Calculated properties

r²SCAN ΔSCF on HSE06 geometries run on a-Al₂O₃/a-InGaZnO₄ stack, O atom (bonded to 1 Zn at 1.99 Å and 3 In at 2.15 to 2.22 Å; 3.2 Å from the defect's centre; 3.0 Å into the amorphous InGaZnO4 from the interface) at an O vacancy with added N (charge +1; 0.1 Å into the amorphous InGaZnO4 from the interface) in a stack (remark: atoms' shifts narrowly missed their lab check; one small model of the interface; includes a wider rearrangement of the stack) finished: O 1s core-level shift with respect to the mean binding energy in the interior of a-InGaZnO₄ without the defect = -0.10 eV
r2SCAN run on Al3 Ni2 in P3̄m1, solute Mg atoms, rich limits set by the pure elements or spontaneous vacancies, ignoring other compounds (remark: this method missed its lab check; this route is in doubt) finished: activation energy for Ni-vacancy-mediated diffusion at equilibrium under Ni-rich conditions, referenced to the most stable site = 6.64 eV, equilibrium activation energy Q for diffusion via Al vacancies in the Ni-rich limit, measured from its lowest-energy site = 2.91 eV, equilibrium activation energy Q for diffusion via Ni vacancies in the Al-rich limit, measured from its lowest-energy site = 2.43 eV, activation energy for Al-vacancy-mediated diffusion at equilibrium under Al-rich conditions, referenced to the most stable site = 4.02 eV
r2SCAN run on amorphous In-Ga oxide (In:Ga = 3:1), O atom (bonded to 1 In and 2 Ga; 2.64 Å from the defect) at interstitial H (charge -1; as H on metal; nearest metals In at 1.8 Å, Ga at 2.1 Å, In at 2.7 Å, In at 2.9 Å and In at 3.3 Å) (remark: such values missed their lab check; a learned potential made the glass; usually not the lowest form at this charge) finished: nuclear quadrupole coupling constant C_Q of ¹⁷O = 5.97 MHz, quadrupolar asymmetry parameter η_Q = 0.40
r2SCAN run on GaSb (F-43m) with Se on 1.56% of the Sb sites (2.7×10²⁰ cm⁻³), periodic array of neutral dopants, at the undoped r2SCAN+rVV10 lattice, no spin-orbit coupling (remark: the same calculation in HSE06 missed its lab check; the sampled k-points may miss some valleys) finished: upward shift of the absorption onset energy (pristine host, same electron density, uniform neutralising background) = 0.454 eV, optical effective mass m*_opt of the dopant-free host with as many extra electrons and a uniform neutralizing background = 0.152 m_0, bare plasma energy of the jellium-doped host at the same electron density = 1.58 eV
r2SCAN run on Ta5N6 in P63/mcm, interstitial Na (remark: not checked against measurements; the ideal crystal is unstable in this method) finished: dissolution energy of Na, referenced to bulk Na = 0.36 eV
HSE06 ΔSCF on r²SCAN+rVV10 geometries run on bare GaAs(110), surface Ga atom (bonded to 3 As, and to Cl of the adsorbate; 0.4 Å below the adsorbate-free surface's top heavy atom; one of 2 alike) beside intact adsorbed TiCl4, coverage 0.74 per nm² (remark: its lab check passed, but had no case like this; its calibration, in a metal, may not carry over) finished: E_B(Ga 2p3/2) (adsorbate-free surface E_vac = 0, calibrated to one experimental line) = 1122.19 eV
RPBE//rev-vdW-DF2 run on adsorbed MoI₂ + adsorbed H → adsorbed MoI + adsorbed HI on Si-terminated Mo₅Si₃(110) (remark: the path's real top is probably higher; only an estimate, as no saddle converged; the top lies below the separated reactants or products) finished: E_TS − E_IS, with the reactants adsorbed separately as the initial state = 2.41 eV
HSE06 run on alpha-Al₂O₃, La_Al-Hf_Al, charge 0, spin 1/2, about C3 symmetry, nucleus: Al with 6 O at 1.84 to 2.01 Å, 3.57 Å from the atom with the most spin, mean of 3 alike (remark: the isotropic part lacks core polarization) finished: smallest-magnitude principal value of the ²⁷Al hyperfine tensor = 2.39 MHz, principal ²⁷Al hyperfine coupling of second-largest magnitude = 2.47 MHz, largest-magnitude principal component of A(²⁷Al) = 3.89 MHz